We ran MACE-MPA-0+D3(BJ) (machine-learned potential) on HfZr2SiO8 (C222) (remark: without LO-TO splitting) and found that its highest optical phonon frequency at Γ is 813 cm^-1.
We ran PET-OMAD-S+D3(BJ) (machine-learned potential) on Al2SeS (P-6m2) and found that its lowest optical phonon frequency at Γ (imaginary shown as negative) is -90.96 cm^-1.
We ran PET-OMat-S (machine-learned potential) on antifluorite Mg2Pb (remark: without LO-TO splitting) and found that its highest optical phonon frequency at Γ is 194 cm^-1.
We ran r2SCAN meta-GGA on Hf3SiO4 (Imm2) (remark: doubtful: it includes the strain energy of another functional's geometry) and found that its ΔE_f is -2.22 eV/atom.
We ran DFT (PBE) on Zr2Ti3N5 (C2/m) (-2.4% [001] uniaxial strain) and found that its maximum distance from Zr to its first-shell neighbors is 2.281 Å and its average lateral strain is 0.686 %.
When PbCaTi2O6 (Pmm2) is calculated with DFT (PBE), the calculated bandgap is 2.37 eV.
When GeSi2 (Imma) is calculated with HSE06 hybrid DFT, the calculated minimum direct band gap is 1.557 eV.
We ran r²SCAN+D3(BJ) on covellite CuS (P6_3/mmc) and found that its ΔE_f is -0.33 eV/atom. Experimentally, it has a formation enthalpy of -53.1 kJ/mol (298 K).